Simulation summary

According to r2SCAN molecular dynamics, the recoil ejection of Sr from the surface of bare tetragonal SrTiO3(001), TiO2-ended (kick along the outward normal to the Sr atom, which has 12 Sr-O bonds to the surface and lies 1.85 Å below the highest atom, 1.21 nm² cell at 0 K, one trajectory after a recoil of 21.69 eV) has a surface-normal KE of Sr (t = 61.48 fs) of 13.59 eV, a surface-normal KE of Sr (t = 69.83 fs) of 12.37 eV, a surface-normal KE of Sr (t = 80.58 fs) of 10.10 eV, a surface-normal KE of Sr (t = 90.57 fs) of 7.88 eV, a surface-normal KE of Sr (t = 104.59 fs) of 5.39 eV and a surface-normal KE of Sr (t = 121.5 fs) of 3.66 eV.